First-principles data

r²SCAN+rVV10 predicts that ZnHf2N(011) (Cmcm, orthorhombic) has a vacuum work function of 3.9 eV. r²SCAN predicts that Al5RuMn4(310) (P4/m, tetragonal) has a vacuum work function of 4.6 eV. r²SCAN predicts that the (011) surface of MnP-type PdGe (Pnma) has a vacuum work function of 4.7 eV. r²SCAN predicts that Au4HfLi(20-1) (C2/m, monoclinic) has a vacuum work function of 3.7 eV. r²SCAN gives Ag5Mg(151) (Cmmm, orthorhombic) a vacuum work function of 4.2 eV. r²SCAN predicts that Ti2Si3(111) (Fmmm, orthorhombic) has a vacuum work function of 4.3 eV. r²SCAN gives B2 CoSc(110) a vacuum work function of 4.2 eV. r²SCAN gives Ni4Si(151) (Cmmm, orthorhombic) a vacuum work function of 5.0 eV.